First-principles data

Q: What does r2SCAN-L give for a (101) slab of ScCuOS in No. 129 (13.2 Å film) (remark: doubtful: it includes the strain energy of another functional's geometry)?
A: The surface formation energy is 0.19 J/m^2.

Q: What does PBEsol give for a (100) slab of Cd2Zn3Se5 in No. 119 (4.1 Å film)?
A: The surface formation energy is 0.31 J/m^2.

Task: estimate the r2SCAN+rVV10+SOC result for the (001) surface of Tl2CdGeSe4 in I-42m (16.7 Å film).
Answer: surface formation energy 0.91 J/m^2

Q: What does r2SCAN+SOC give for a (110) slab of HgSb2 in No. 141 (8.2 Å film) (remark: doubtful: it includes the strain energy of another functional's geometry)?
A: The surface formation energy is 0.00 J/m^2.

Task: estimate the PET-OMAD-S (machine-learned potential) result for the (10-10) surface of Sc4AgIn2Ga in R-3m (5.6 Å film).
Answer: surface formation energy 1.23 J/m^2

Task: estimate the MACE-MPA-0 (machine-learned potential) result for a (110) slab of Co3Al2Si in No. 123 (7.9 Å film).
Answer: surface formation energy 1.72 J/m^2

Q: What does SevenNet-0 (machine-learned potential) give for a (001) slab of B20 CrGe in No. 198 (9.4 Å film)?
A: The surface formation energy is 1.11 J/m^2.

Q: What does AM05 give for the (001) surface of VW in Fd-3m (12.2 Å film) (remark: doubtful: it includes the strain energy of another functional's geometry)?
A: The surface formation energy is 3.97 J/m^2.